Calculated properties

Formula & Symmetry & Case & Theory & Result & experimental value \\
\hline
Mg3Pb4S7 & R-3m & +2.25% uniaxial strain along [0001] & PBEsol & minimum optical phonon frequency ω_min at the Γ point (imaginary modes negative) 30.81 1/cm & - \\
PdWP₂ & #194 & - & PET-OMat-S (machine-learned potential) & minimum optical phonon frequency ω_min at the Γ point (imaginary modes negative) 65.39 1/cm & - \\
In2Ga5Sb7 & R3m & - & MACE-MPA-0+D3(BJ) (machine-learned potential) & minimum optical phonon frequency ω_min at the Γ point (imaginary modes negative) 21.35 1/cm & - \\
Mg2CoZn2Hg & C2/m & on the lattice of Mg2CoZn2Cu & PET-OMat-S (machine-learned potential) & minimum optical phonon frequency ω_min at the Γ point (imaginary modes negative) 12.53 1/cm & - \\
VPbO₂ & #166 & - & r2SCAN & minimum optical phonon frequency ω_min at the Γ point (imaginary modes negative) 27.05 1/cm & - \\
V₆CoPd & #200 & - & SevenNet-0 (machine-learned potential) & minimum optical phonon frequency ω_min at the Γ point (imaginary modes negative) 76.71 1/cm & - \\
KRhSe₂ & #166 & - & PBEsol & minimum optical phonon frequency ω_min at the Γ point (imaginary modes negative) 103.3 1/cm & - \\
SbF₃ & #40 & at 1 GPa & PET-OMAD-S+D3(BJ) (machine-learned potential) & minimum optical phonon frequency ω_min at the Γ point (imaginary modes negative) 73.65 1/cm & - \\
Al2NP & Pmn21 & +2% biaxial strain in the (001) plane & r2SCAN & minimum optical phonon frequency ω_min at the Γ point (imaginary modes negative) 109.8 1/cm; average lattice thermal conductivity at room temperature 27.92 W/mK; isotropic average of the lattice thermal conductivity tensor at room temperature in the absence of isotopic disorder 27.93 W/mK & - \\
HfNb3Zn4 & I4/mmm & - & HSE06 & minimum optical phonon frequency ω_min at the Γ point (imaginary modes negative) 50.57 1/cm & - \\
ordered Cd₀.₈Hg₀.₂Se₀.₂Te₀.₈ & #160 & - & Stillinger-Weber (force field) & minimum optical phonon frequency ω_min at the Γ point (imaginary modes negative) 27.66 1/cm & - \\
PrNiSi2 & Amm2 & - & MACE-MPA-0 (machine-learned potential) & minimum optical phonon frequency ω_min at the Γ point (imaginary modes negative) 44.90 1/cm & - \\
ZnZrO3 & R-3 & on the lattice of ZnTiO3 & PBEsol & minimum optical phonon frequency ω_min at the Γ point (imaginary modes negative) 158.4 1/cm; one-third of the trace of the high-frequency dielectric tensor 5.077; direction-averaged n(0) 2.253; extraordinary minus ordinary refractive index -0.127 & - \\
ordered In₀.₂₅Al₀.₂₅Ga₀.₅Te₀.₂₅Se₀.₇₅ & #8 & +1.6% biaxial strain in the (100) plane & PET-MAD-S 1.6+D3(BJ) (machine-learned potential) & minimum optical phonon frequency ω_min at the Γ point (imaginary modes negative) 48.83 1/cm & - \\
BaAl₂O₄ & #40 & +1% biaxial strain in the (001) plane & PBEsol & minimum optical phonon frequency ω_min at the Γ point (imaginary modes negative) 33.89 1/cm; one-third of the trace of the high-frequency dielectric tensor 3.084; direction-averaged n(0) 1.756 & unstrained BaAl2O4 (P63): refractive index 1.683 (at 589 nm) \\
CdSnP₂ chalcopyrite & - & +2.25% shear strain between [001] and [100] & r2SCAN & minimum optical phonon frequency ω_min at the Γ point (imaginary modes negative) 59.67 1/cm & - \\